DFT results

DFT-HSE06 predicts that the (110) surface of FeCoPt (I4mm) (7.6 Å film) (remark: doubtful: it includes the strain energy of another functional's geometry) has a surface energy σ of 2.12 J/m2.
DFT-PBEsol gives the (10-10) surface of ZrTiN2 (P-3m1) (6.3 Å film) a surface energy σ of 2.89 J/m2.
DFT-PBEsol predicts that the (100) surface of NbWMo2 (Immm) (7.9 Å film) has a surface energy σ of 3.72 J/m2.
DFT-PBEsol gives the Au8Sn(110) surface (I4/mmm, no. 139) (12.5 Å thick layer) a surface energy σ of 1.14 J/m2.
MACE-MPA-0 (machine-learned potential) predicts that the V5Cr4Zn(110) surface (P4/mmm, no. 123) (4.1 Å thick layer) has a surface energy σ of 2.31 J/m2.
DFT-r2SCAN gives the Mg2Nb2O7(110) surface (C2/m, no. 12) (5.2 Å thick layer) a surface energy σ of 0.86 J/m2.
DFT-r2SCAN gives the Hf4NbC5(100) surface (I4/m, no. 87) (7.2 Å thick layer) a surface energy σ of 2.60 J/m2.
DFT-PBEsol predicts that the Mg3Au2Ag2(10-11) surface (R-3m, no. 166) (11.7 Å thick layer) has a surface energy σ of 1.20 J/m2.
r²SCAN+D3(BJ)-ATM gives the (110) surface of Cd2OSe (Cmc21) (10.8 Å film) (remark: doubtful: it includes the strain energy of another functional's geometry) a surface energy σ of 0.63 J/m2.
HSE12s+SOC predicts that the (110) surface of TiTaW2 (F-43m) (11.2 Å film) (remark: doubtful: it includes the strain energy of another functional's geometry) has a surface energy σ of 2.91 J/m2.
DFT-r2SCAN predicts that the AgInGeO4(100) surface (I-4, no. 82) (8.1 Å thick layer) has a surface energy σ of 0.86 J/m2.
EAM (force field) predicts that the MgZrPdCu(110) surface (F-43m, no. 216) (6.8 Å thick layer) has a surface energy σ of 1.36 J/m2.